At the r2SCAN+rVV10 level, Ru_6/1T-SnS2 (monolayer) (lowest form found, unreacted with the surface) (remark: this method missed its lab check; a much lower form may have been missed; a larger cell may hold a lower, longer shape; rests on an intact structure that is metastable against reacting with the surface) shows a reaction energy for dissociation into adsorbed fragments of 4 and 2 atoms of 0.53 eV and a reaction energy for dissociation into adsorbed fragments of 3 and 3 atoms of 2.86 eV.

At the HSE06+D3(BJ)//r2SCAN+rVV10 level, a 6-atom Mn cluster on monolayer MoS2 (lowest form found, unreacted with the surface) (remark: the same calculation in r2SCAN+rVV10 missed its lab check; rests on an intact structure that is metastable against reacting with the surface) shows a reaction energy for dissociation into adsorbed fragments of 4 and 2 atoms of 1.41 eV.

At the GGA-PBEsol level, Rh_6 cluster on uncovered β-Mo2N(001) (lowest form found, unreacted with the surface) (remark: the same calculation in r2SCAN+rVV10 missed its lab check; rests on an intact structure that is metastable against reacting with the surface; the flat form isn't level) shows a reaction energy for dissociation into adsorbed fragments of 4 and 2 atoms of 0.65 eV and a reaction energy for dissociation into adsorbed fragments of 3 and 3 atoms of 0.68 eV.

At the rev-vdW-DF2 level, a cluster of 6 Ru atoms on a WSe2 monolayer (lowest form found, unreacted with the surface) (remark: the same calculation in r2SCAN+rVV10 missed its lab check; rests on an intact structure that is metastable against reacting with the surface; its magnetic state differs between methods) shows a reaction energy for dissociation into adsorbed fragments of 4 and 2 atoms of 4.07 eV.

At the r2SCAN+rVV10 level, a 6-atom W cluster on α-cristobalite SiO2(101) with 4.9 F per nm² (lowest form found, unreacted with the surface) (remark: this method missed its lab check; a much lower form may have been missed; rests on an intact structure that is metastable against reacting with the surface) shows a reaction energy for dissociation into adsorbed fragments of 4 and 2 atoms of 8.15 eV.

At the r2SCAN+rVV10 level, a 6-atom Ir cluster on Co(0001) (lowest form found, unreacted with the surface) (remark: this method missed its lab check; a larger cell may hold a lower, longer shape; rests on an intact structure that is metastable against reacting with the surface) shows a reaction energy for dissociation into adsorbed fragments of 4 and 2 atoms of 1.96 eV.

According to rev-vdW-DF2, a 6-atom Pd cluster on Si(111), with one CH3 on each top Si atom (lowest form found, unreacted with the surface) (remark: the same calculation in r2SCAN+rVV10 missed its lab check; may include a change of the surface itself; an atom lies within the surface; a much lower form may have been missed; rests on an intact structure that is metastable against reacting with the surface) has a reaction energy for dissociation into adsorbed fragments of 4 and 2 atoms of 2.40 eV.